Relaxed structures from a DFT study of Al(CH3)2Cl adsorbed on Al-terminated θ-CuAl2(001) precovered with 6.8 I per nm²

They can include metastable forms and reference structures, such as a clean host or a free molecule. Learned potentials proposed many of the starting structures, and made any amorphous part.

A slab (Al65C2ClCu24H6I10), relaxed in rev-vdW-DF2 with the first 48 atoms held:
108
Lattice="12.0884 0 0 0 12.0884 0 0 0 27.5" pbc="T T F"
Al 3.979 0.957 6
Al 10.023 0.957 6
Al 0.957 2.065 6
Al 7.001 2.065 6
Al 5.088 3.979 6
Al 11.132 3.979 6
Al 2.065 5.088 6
Al 8.11 5.088 6
Al 3.979 7.001 6
Al 10.023 7.001 6
Al 0.957 8.11 6
Al 7.001 8.11 6
Al 5.088 10.023 6
Al 11.132 10.023 6
Al 2.065 11.132 6
Al 8.11 11.132 6
Cu 0 0 7.218
Cu 6.044 0 7.218
Cu 3.022 3.022 7.218
Cu 9.066 3.022 7.218
Cu 0 6.044 7.218
Cu 6.044 6.044 7.218
Cu 3.022 9.066 7.218
Cu 9.066 9.066 7.218
Al 2.065 0.957 8.435
Al 8.11 0.957 8.435
Al 5.088 2.065 8.435
Al 11.132 2.065 8.435
Al 0.957 3.979 8.435
Al 7.001 3.979 8.435
Al 3.979 5.088 8.435
Al 10.023 5.088 8.435
Al 2.065 7.001 8.435
Al 8.11 7.001 8.435
Al 5.088 8.11 8.435
Al 11.132 8.11 8.435
Al 0.957 10.023 8.435
Al 7.001 10.023 8.435
Al 3.979 11.132 8.435
Al 10.023 11.132 8.435
Cu 0 0 9.653
Cu 6.044 0 9.653
Cu 3.022 3.022 9.653
Cu 9.066 3.022 9.653
Cu 0 6.044 9.653
Cu 6.044 6.044 9.653
Cu 3.022 9.066 9.653
Cu 9.066 9.066 9.653
Al 8.149 5.133 10.691
Al 0.908 8.149 10.712
Al 8.179 11.221 10.719
Al 3.932 0.951 10.801
Al 0.935 2.079 10.808
Al 5.159 3.92 10.78
Al 3.902 6.939 10.77
Al 2.043 11.122 10.833
Al 10.079 0.979 10.918
Al 7.061 2.073 10.949
Al 11.11 3.989 10.859
Al 2.033 5.079 10.892
Al 10.022 6.996 10.868
Al 7 8.133 10.864
Al 11.1 10.008 10.943
Al 5.095 10.065 10.882
Cu 3.019 3.03 12.116
Cu 6.07 6.076 12.089
Cu 12.058 6.059 12.1
Cu 9.041 9.012 12.124
Cu 2.979 9.06 12.065
Cu 6.002 0.129 12.153
Cu 9.147 2.942 12.24
Cu 12.085 12.013 12.193
Al 5.016 8.084 12.982
Al 0.766 3.842 13.075
Al 4.151 4.947 13.14
Al 7.191 10.272 13.099
Al 3.867 11.164 13.122
Al 7.488 4.399 13.197
Al 1.909 1.052 13.321
Al 1.601 7.45 13.273
Al 11.082 8.182 13.328
Al 9.995 11.079 13.349
Al 8.088 0.893 13.419
Al 10.126 5.117 13.391
Al 8.071 7.059 13.419
Al 1.128 10.144 13.447
Al 4.637 1.762 13.516
Al 11.07 1.843 13.504
I 5.884 3.694 15.171
I 2.929 6.199 15.249
I 5.413 9.696 15.163
I 10.188 9.594 15.623
I 2.879 1.686 15.775
I 11.147 5.288 15.799
I 11.102 1.361 16.032
I 7.523 6.905 15.998
I 1.797 10.083 15.982
I 7.4 0.558 16.059
H 8.43 4.004 17.458
C 8.55 3.491 18.425
H 9.596 3.154 18.491
Cl 5.208 2.642 18.586
Al 7.287 2.02 18.674
H 8.392 4.251 19.209
H 6.851 11.691 19.479
H 8.6 12.036 19.461
C 7.609 0.374 19.682
H 7.575 0.586 20.764

A slab (Al65C2ClCu24H6I10), relaxed in rev-vdW-DF2 with the first 48 atoms held:
108
Lattice="12.0884 0 0 0 12.0884 0 0 0 27.5" pbc="T T F"
Al 3.979 0.957 6
Al 10.023 0.957 6
Al 0.957 2.065 6
Al 7.001 2.065 6
Al 5.088 3.979 6
Al 11.132 3.979 6
Al 2.065 5.088 6
Al 8.11 5.088 6
Al 3.979 7.001 6
Al 10.023 7.001 6
Al 0.957 8.11 6
Al 7.001 8.11 6
Al 5.088 10.023 6
Al 11.132 10.023 6
Al 2.065 11.132 6
Al 8.11 11.132 6
Cu 0 0 7.218
Cu 6.044 0 7.218
Cu 3.022 3.022 7.218
Cu 9.066 3.022 7.218
Cu 0 6.044 7.218
Cu 6.044 6.044 7.218
Cu 3.022 9.066 7.218
Cu 9.066 9.066 7.218
Al 2.065 0.957 8.435
Al 8.11 0.957 8.435
Al 5.088 2.065 8.435
Al 11.132 2.065 8.435
Al 0.957 3.979 8.435
Al 7.001 3.979 8.435
Al 3.979 5.088 8.435
Al 10.023 5.088 8.435
Al 2.065 7.001 8.435
Al 8.11 7.001 8.435
Al 5.088 8.11 8.435
Al 11.132 8.11 8.435
Al 0.957 10.023 8.435
Al 7.001 10.023 8.435
Al 3.979 11.132 8.435
Al 10.023 11.132 8.435
Cu 0 0 9.653
Cu 6.044 0 9.653
Cu 3.022 3.022 9.653
Cu 9.066 3.022 9.653
Cu 0 6.044 9.653
Cu 6.044 6.044 9.653
Cu 3.022 9.066 9.653
Cu 9.066 9.066 9.653
Al 8.149 5.136 10.688
Al 0.908 8.15 10.71
Al 8.18 11.219 10.711
Al 3.936 0.954 10.799
Al 0.936 2.078 10.808
Al 5.158 3.919 10.787
Al 3.897 6.935 10.768
Al 2.045 11.123 10.833
Al 10.081 0.97 10.919
Al 11.109 3.985 10.866
Al 2.027 5.077 10.9
Al 10.023 6.996 10.861
Al 6.995 8.136 10.861
Al 11.098 10.007 10.939
Al 5.095 10.066 10.882
Al 7.066 2.068 10.958
Cu 6.002 0.124 12.147
Cu 3.019 3.03 12.118
Cu 6.067 6.07 12.092
Cu 12.046 6.05 12.106
Cu 9.041 9.003 12.122
Cu 2.985 9.064 12.062
Cu 9.155 2.919 12.247
Cu 0.002 12.005 12.192
Al 5.009 8.072 12.98
Al 0.766 3.837 13.086
Al 7.219 10.289 13.099
Al 3.858 11.171 13.12
Al 7.478 4.364 13.178
Al 4.138 4.952 13.15
Al 1.904 1.064 13.337
Al 1.616 7.433 13.254
Al 11.091 8.173 13.307
Al 10.119 5.101 13.408
Al 8.08 7.023 13.386
Al 1.122 10.126 13.437
Al 10.002 11.07 13.352
Al 8.069 0.883 13.462
Al 4.634 1.75 13.524
Al 11.077 1.826 13.509
I 5.502 9.656 15.14
I 5.868 3.714 15.158
I 2.918 6.232 15.247
I 10.214 9.543 15.617
I 2.872 1.743 15.802
I 11.171 5.192 15.81
I 7.396 0.623 16.018
I 11.106 1.297 16.026
I 1.844 10.111 15.956
I 7.603 6.828 16.109
H 4.21 8.51 17.872
Cl 4.646 5.04 18.25
H 5.684 9.309 18.491
Al 5.946 6.736 18.636
C 5.005 8.453 18.631
H 8.036 5.391 19.336
H 4.516 8.587 19.612
C 7.542 6.311 19.683
H 8.282 7.125 19.66
H 7.256 6.151 20.737

A slab (Al65C2ClCu24H6I10), relaxed in rev-vdW-DF2 with the first 48 atoms held:
108
Lattice="12.0884 0 0 0 12.0884 0 0 0 27.5" pbc="T T F"
Al 3.979 0.957 6
Al 10.023 0.957 6
Al 0.957 2.065 6
Al 7.001 2.065 6
Al 5.088 3.979 6
Al 11.132 3.979 6
Al 2.065 5.088 6
Al 8.11 5.088 6
Al 3.979 7.001 6
Al 10.023 7.001 6
Al 0.957 8.11 6
Al 7.001 8.11 6
Al 5.088 10.023 6
Al 11.132 10.023 6
Al 2.065 11.132 6
Al 8.11 11.132 6
Cu 0 0 7.218
Cu 6.044 0 7.218
Cu 3.022 3.022 7.218
Cu 9.066 3.022 7.218
Cu 0 6.044 7.218
Cu 6.044 6.044 7.218
Cu 3.022 9.066 7.218
Cu 9.066 9.066 7.218
Al 2.065 0.957 8.435
Al 8.11 0.957 8.435
Al 5.088 2.065 8.435
Al 11.132 2.065 8.435
Al 0.957 3.979 8.435
Al 7.001 3.979 8.435
Al 3.979 5.088 8.435
Al 10.023 5.088 8.435
Al 2.065 7.001 8.435
Al 8.11 7.001 8.435
Al 5.088 8.11 8.435
Al 11.132 8.11 8.435
Al 0.957 10.023 8.435
Al 7.001 10.023 8.435
Al 3.979 11.132 8.435
Al 10.023 11.132 8.435
Cu 0 0 9.653
Cu 6.044 0 9.653
Cu 3.022 3.022 9.653
Cu 9.066 3.022 9.653
Cu 0 6.044 9.653
Cu 6.044 6.044 9.653
Cu 3.022 9.066 9.653
Cu 9.066 9.066 9.653
Al 8.148 5.128 10.701
Al 0.907 8.151 10.711
Al 8.176 11.221 10.725
Al 3.934 0.952 10.799
Al 0.937 2.077 10.806
Al 5.156 3.923 10.779
Al 11.108 3.987 10.845
Al 3.905 6.941 10.772
Al 2.045 11.123 10.83
Al 10.074 0.978 10.92
Al 2.04 5.083 10.889
Al 10.02 6.998 10.864
Al 6.996 8.136 10.864
Al 11.1 10.015 10.936
Al 5.095 10.065 10.882
Al 7.059 2.071 10.953
Cu 6.001 0.124 12.144
Cu 3.029 3.032 12.119
Cu 6.074 6.07 12.091
Cu 12.056 6.059 12.11
Cu 9.039 9.025 12.117
Cu 2.982 9.066 12.065
Cu 9.135 2.943 12.241
Cu 0.001 12.019 12.19
Al 0.77 3.826 13.039
Al 5.014 8.079 12.989
Al 7.198 10.284 13.118
Al 3.872 11.168 13.125
Al 7.499 4.411 13.227
Al 4.179 4.928 13.169
Al 1.925 1.045 13.32
Al 1.601 7.459 13.269
Al 11.085 8.204 13.315
Al 9.998 11.092 13.339
Al 8.068 0.896 13.444
Al 10.129 5.113 13.389
Al 8.085 7.072 13.391
Al 1.133 10.154 13.449
Al 4.645 1.756 13.527
Al 11.063 1.848 13.495
I 5.876 3.709 15.2
I 2.936 6.22 15.248
I 5.4 9.718 15.159
I 10.187 9.611 15.617
I 2.876 1.708 15.801
I 11.187 5.372 15.853
I 7.501 6.933 15.943
I 7.414 0.608 15.988
I 11.089 1.397 16.017
I 1.789 10.09 15.989
Cl 8.318 3.875 18.258
Al 10.15 4.954 18.642
H 9.163 7.361 18.576
H 11.755 2.916 18.701
H 10.911 7.4 18.914
H 0.537 4.415 19.111
C 9.976 6.85 19.11
C 11.673 3.874 19.234
H 9.769 6.941 20.19
H 11.567 3.645 20.308

A slab (Al65C2ClCu24H6I10), relaxed in rev-vdW-DF2 with the first 48 atoms held:
108
Lattice="12.0884 0 0 0 12.0884 0 0 0 27.5" pbc="T T F"
Al 3.979 0.957 6
Al 10.023 0.957 6
Al 0.957 2.065 6
Al 7.001 2.065 6
Al 5.088 3.979 6
Al 11.132 3.979 6
Al 2.065 5.088 6
Al 8.11 5.088 6
Al 3.979 7.001 6
Al 10.023 7.001 6
Al 0.957 8.11 6
Al 7.001 8.11 6
Al 5.088 10.023 6
Al 11.132 10.023 6
Al 2.065 11.132 6
Al 8.11 11.132 6
Cu 0 0 7.218
Cu 6.044 0 7.218
Cu 3.022 3.022 7.218
Cu 9.066 3.022 7.218
Cu 0 6.044 7.218
Cu 6.044 6.044 7.218
Cu 3.022 9.066 7.218
Cu 9.066 9.066 7.218
Al 2.065 0.957 8.435
Al 8.11 0.957 8.435
Al 5.088 2.065 8.435
Al 11.132 2.065 8.435
Al 0.957 3.979 8.435
Al 7.001 3.979 8.435
Al 3.979 5.088 8.435
Al 10.023 5.088 8.435
Al 2.065 7.001 8.435
Al 8.11 7.001 8.435
Al 5.088 8.11 8.435
Al 11.132 8.11 8.435
Al 0.957 10.023 8.435
Al 7.001 10.023 8.435
Al 3.979 11.132 8.435
Al 10.023 11.132 8.435
Cu 0 0 9.653
Cu 6.044 0 9.653
Cu 3.022 3.022 9.653
Cu 9.066 3.022 9.653
Cu 0 6.044 9.653
Cu 6.044 6.044 9.653
Cu 3.022 9.066 9.653
Cu 9.066 9.066 9.653
Al 3.938 0.935 10.708
Al 0.906 8.16 10.7
Al 8.162 11.205 10.713
Al 0.926 2.089 10.816
Al 5.136 3.922 10.797
Al 8.126 5.097 10.837
Al 3.907 6.935 10.764
Al 10.026 6.998 10.818
Al 7.01 2.042 10.924
Al 11.098 3.974 10.906
Al 2.03 5.089 10.891
Al 7.004 8.139 10.87
Al 5.092 10.042 10.885
Al 11.135 10.038 10.896
Al 2.055 11.129 10.858
Al 10.055 0.983 10.951
Cu 5.991 0.016 12.113
Cu 2.967 3.063 12.092
Cu 6.089 6.032 12.12
Cu 12.07 6.046 12.097
Cu 3.004 9.074 12.071
Cu 9.106 9.086 12.111
Cu 0.062 12.081 12.154
Cu 8.999 2.976 12.305
Al 5.052 8.082 12.957
Al 4.097 5 13.13
Al 8.267 6.991 13.145
Al 0.832 3.951 13.213
Al 1.653 7.397 13.204
Al 7.367 10.381 13.206
Al 4.535 1.571 13.276
Al 11.107 1.986 13.338
Al 10.142 5.069 13.33
Al 11.072 8.097 13.308
Al 0.942 10.034 13.291
Al 3.721 11.134 13.255
Al 10.022 11.223 13.274
Al 7.913 0.965 13.485
Al 1.829 1.267 13.511
Al 7.343 4.385 13.529
I 5.311 3.335 15.124
I 5.926 9.258 15.21
I 2.937 6.316 15.263
I 10.822 0.579 15.622
I 11.344 4.687 15.687
I 2.129 10.308 15.685
I 7.668 5.894 15.828
I 10.323 8.742 15.837
I 7.209 0.591 16.046
I 2.096 2.051 16.039
Cl 1.229 7.34 18.231
H 0.118 10.736 18.374
H 9.977 6.134 18.545
Al 11.4 8.288 18.573
H 10.509 10.687 18.916
C 11.491 10.196 19.012
C 9.987 7.058 19.143
H 8.988 7.518 19.081
H 11.821 10.328 20.056
H 10.149 6.764 20.194
